Computed values

## Cd2ZnCl6, nanosheet
WC results
EA: 3.7 eV

## zirconium(IV) selenide, nanosheet
GGA-PBE results
EA: 5.1 eV

## CrSiTe3, sheet
HSE results
EA: 4.3 eV

## SnSSe, nanosheet
vdW-DF2 results
remark: doubtful
EA: 6.1 eV

## Hf2SnS6, sheet
rev-vdW-DF2 results
EA: 5.6 eV

## HfS2, sheet
GGA-PBE results
EA: 5.1 eV

## Hf3ZrSe8, sheet, +1.5% biaxial strain in its plane
PBE0@PBE results
EA: 4.3 eV

## GeSb2SeTe3, sheet
GGA-PBEsol results
remark: doubtful
EA: 4.8 eV

## InGaSe2, sheet
HSE06@PBE results
EA: 3.8 eV

## bismuth(III) telluride, nanosheet
r²SCAN+SOC results
EA: 5.1 eV

## BiSbSe3, sheet
DFT-LDA results
EA: 5.0 eV

## copper indium selenide, nanosheet
HSEsol results
EA: 4.1 eV

## Ge2S3Se, nanosheet
GGA-PBE results
remark: doubtful
EA: 5.7 eV

## GeSb2Te4, sheet, +1% biaxial strain in its plane
GGA-PBE results
remark: doubtful
EA: 4.4 eV

## indium(II) sulfide, nanosheet, εyy = +1.5%, other strain components zero, y in-plane and ⊥ shortest lattice vector
TPSS results
EA: 4.4 eV

## molybdenum(IV) telluride, nanosheet, strained +2.4% along both in-plane axes
rSCAN results
EA: 4.3 eV